Calculations on ZrNb2Si2C5 (No. 156) (P3m1 order with 10% unlike pairs) with DFT-r2SCAN yield a ρ_calc of 4.991 g/cm3, an average nearest-neighbor distance ⟨dNN⟩ of 1.992 angstrom, an a-axis length of 3.294 angstrom and a c-axis lattice parameter of 27.84 angstrom.
Calculations on MgTaCo2 (No. 225) with DFT-r2SCAN yield a ρ_calc of 9.925 g/cm3, an average nearest-neighbor distance ⟨dNN⟩ of 2.599 angstrom, an a-axis length of 6.002 angstrom and a mean bond length between the Ta site and its 8 nearest neighbours of 2.599 angstrom.
With DFT-r2SCAN, we obtain for NiCuCl6 (No. 148) a ρ_calc of 3.505 g/cm3, an average nearest-neighbor distance ⟨dNN⟩ of 2.268 angstrom, an a-axis length of 5.902 angstrom, a c-axis lattice parameter of 15.78 angstrom and a mean bond length between the Cl site and its 2 nearest neighbours of 2.315 angstrom.
With DFT-r2SCAN, we obtain for MnRu3Co (No. 107) (remark: not the ground state; doubtful) a ρ_calc of 10.47 g/cm3, an average nearest-neighbor distance ⟨dNN⟩ of 2.584 angstrom, a c-axis lattice parameter of 18.23 angstrom and a mean bond length between the Ru site and its 8 nearest neighbours of 2.619 angstrom.
Calculations on cubic CsPbCl3 (+0.5% biaxial strain in the (001) plane) with DFT-r2SCAN yield a ρ_calc of 4.039 g/cm3, an average nearest-neighbor distance ⟨dNN⟩ of 3.074 angstrom, a d_min(Cl–first shell) of 2.829 angstrom, a distance from chlorine to the furthest atom in its first coordination sphere of 2.848 angstrom and a strain component in the direction normal to (001) of -0.143 %. As measured, unstrained CsPbCl3 (cubic perovskite, Pm-3m) has a density of 4.168 g/cm³ (323 K, X-ray density).
With DFT-r2SCAN, we obtain for KRhS2 (No. 160) a ρ_calc of 4.258 g/cm3, an average nearest-neighbor distance ⟨dNN⟩ of 2.581 angstrom, an a-axis length of 3.665 angstrom, a c-axis lattice parameter of 20.73 angstrom and a mean bond length between the K site and its 16 nearest neighbours of 3.515 angstrom.
With DFT-PBEsol, we obtain for Mg3ZnSe3Te (Pmm2) a ρ_calc of 3.905 g/cm3, an average nearest-neighbor distance ⟨dNN⟩ of 2.559 angstrom, an a-axis length of 4.210 angstrom, a lattice parameter b of 4.249 angstrom, a c-axis lattice parameter of 11.95 angstrom and a mean bond length between the Mg site and its 4 nearest neighbours of 2.604 angstrom.
Calculations on Au4Cu3Li (I4/mmm) with DFT-PBEsol yield a ρ_calc of 14.38 g/cm3, an average nearest-neighbor distance ⟨dNN⟩ of 2.679 angstrom and a mean bond length between the Li site and its 12 nearest neighbours of 2.725 angstrom.